First-principles data

Formula & Symmetry & Case & Theory & Result \\
\hline
LuScN$_2$ & Cmmm, No. 65 & - & PET-OMAD-S (machine-learned potential) & lowest optical phonon at the zone centre (negative if imaginary) 132.0 cm⁻¹ \\
Mg$_2$LaZnP$_3$ & P6$_3$/mmc, No. 194 & - & HSE06 & lowest optical phonon at the zone centre (negative if imaginary) 34.26 cm⁻¹ \\
CdZn2Se3 & P3m1 & at 1.5 GPa & PBEsol & lowest optical phonon at the zone centre (negative if imaginary) 34.07 cm⁻¹ \\
α-beryllium diiodide & Ibam, No. 72 & - & r2SCAN+D3(BJ) & lowest optical phonon at the zone centre (negative if imaginary) 42.35 cm⁻¹; mean lattice thermal conductivity at 300 K 1.679 W/(m K); mean lattice thermal conductivity at 300 K with a single isotope of each element 1.679 W/(m K) \\
Pb$_4$Cd$_2$Se$_5$Te & P$\bar{3}$m1, No. 164 & - & PBEsol & lowest optical phonon at the zone centre (negative if imaginary) 28.77 cm⁻¹ \\
MnNiF$_6$ & R$\bar{3}$, No. 148 & - & PBEsol & lowest optical phonon at the zone centre (negative if imaginary) 127.6 cm⁻¹ \\
stannite-type CZGeSe & - & -2.4% [100] uniaxial strain & PBEsol & lowest optical phonon at the zone centre (negative if imaginary) 58.52 cm⁻¹ \\
Rb$_2$KTlI$_4$ & P2/m, No. 10 & +1.2% [100] uniaxial strain & r2SCAN & lowest optical phonon at the zone centre (negative if imaginary) 23.53 cm⁻¹; mean electronic relative permittivity 3.120; long-wavelength refractive index (mean over directions) 1.766 \\